Computed values

HSE06 + Boltzmann transport with a constant relaxation time run on Mg4BaSi3 (P4/mmm), r²SCAN geometry (remark: the same calculation in r2SCAN missed its lab check on Hall coefficients for a constant mean free path; its Fermi surface is small, so slight doping could change this greatly) finished: weak-field ordinary Hall coefficient at 295 K with the magnetic field along the a axis = 104 ×10⁻¹⁰ m³/C, R_H (ordinary, B → 0, B ∥ c, T = 295 K, negative if electron-like) = -131 ×10⁻¹⁰ m³/C, orientationally averaged weak-field ordinary Hall coefficient at 295 K = 25.9 ×10⁻¹⁰ m³/C
r2SCAN+rVV10 run on Hf(OiPr)4 adsorbed on bare W(110), coverage 0.67 × 10¹⁴ cm⁻², molecular state finished: length of the shortest adsorbate-to-surface Hf-W bond = 2.77 Å, length of the shortest adsorbate-to-surface O-W bond = 2.08 Å, maximum change in Hf–O bond length upon adsorption = 0.237 Å, maximum change in C–O bond length upon adsorption = 0.037 Å, maximum change in C–H bond length upon adsorption = 0.017 Å
PBEsol + Boltzmann transport with a constant relaxation time run on Ir2Bi2O7 pyrochlore, r²SCAN geometry (remark: the same calculation in r2SCAN missed its lab check on Hall coefficients for a constant mean free path) finished: low-field ordinary Hall constant at 295 K (positive if hole-like) = 2.92 ×10⁻¹⁰ m³/C
rev-vdW-DF2 run on bond-breaking step MoI2* → MoI* + I* on oxygen-precovered molybdenum (110), 6.2 O nm⁻², slab cell with a surface area of 1.12 nm² (remark: this method puts whole depositions too far uphill; the layer rearranges into a higher form than its reference, and a lower one may exist) finished: reaction energy for separately adsorbed reactants and products = 0.36 eV
HSE06 on r2SCAN+rVV10 geometries run on Fe on the Al site at the 180° domain boundary on the (10-10) plane in wurtzite AlN, inversion boundary IDB* with zigzag structure, defect with q = 0, periodic wall area 93 Å² per defect (remark: not checked against measurements) finished: defect–domain-wall binding energy (positive = attractive) = 0.020 eV, magnitude of ΔE between the domains on either side of the wall = 0.000 eV
PBE0-D3(BJ)//ωB97X-D3(BJ) run on gas-phase dissociative electron attachment e⁻ + SeEtCl → SeCl⁻ + C2H5 (remark: not checked against measurements) finished: reaction threshold energy from thermochemistry at 0 K = 0.20 eV
TASK on r2SCAN geometries run on Si (Fd-3m) doped with 0.463 at.% substitutional B (2.3×10²⁰ cm⁻³), regularly spaced neutral dopants, constrained to the pristine r2SCAN cell, no SO coupling (remark: not checked against measurements) finished: VBM position above E_F = 0.132 eV, conduction band edge energy measured from the Fermi level = 1.145 eV
ωB97M-V without VV10//ωB97X-D3(BJ) run on gaseous Ge(SiH3)4, name: tetrakis(silyl)germane finished: total dipole moment = 0.00 D
r2SCAN run on amorphous phase of In-Ga-Zn-O with 3:1:1 cation stoichiometry, O atom (bonded to 2 Ga and 1 Zn; to 2 In, 1 Ga and 1 Zn without the defect; 2.32 Å from the defect) at interstitial H (charge -1; as H on metal; nearest metals In at 1.9 Å, In at 1.9 Å, Ga at 2.7 Å, Zn at 3.0 Å and Zn at 3.0 Å) (remark: not checked against measurements; a learned potential made the glass; usually not the lowest form at this charge; includes a lasting rearrangement of the glass; without the cell's charged background, about 0.2 eV higher per unit of positive charge; with the core hole its sign may differ) finished: initial-state ΔBE(O 1s) vs. the O mean in the defect-free film = 0.04 eV, initial-state O 1s core-level shift (CLS) from the same atom's binding energy in the pristine structure = -0.34 eV
HSE06 run on bixbyite Y2O3, B at an interstitial site (B_i) finished: closest boron–oxygen distance, charge state +3 = 1.38 Å, closest boron–oxygen distance, charge state +1 = 1.41 Å, closest boron–oxygen distance, charge state 0 = 1.48 Å, closest boron–oxygen distance, charge state -1 = 1.56 Å
r2SCAN+rVV10 run on single V atom on freestanding 1H-WS2 monolayer with one S vacancy in the top S layer, at its adsorption site for approach from above (remark: this method missed its lab check) finished: atom height above the monolayer mid-plane = 1.92 Å
DD-PBE0 run on +2 charge state of a peroxide created by self-trapping of holes in a-In-Ga-O (In-to-Ga ratio of 2 to 1), on atoms no more than a few Å from an O site at the VB top that originally had one Ga–O bond of 1.94 Å and In–O bonds of 2.14 and 2.14 Å (remark: a learned potential made the glass; not checked against measurements, and a related check on crystals missed; a single hole may be bound too weakly; one site in one model) finished: effective electron–electron correlation energy U = -0.84 eV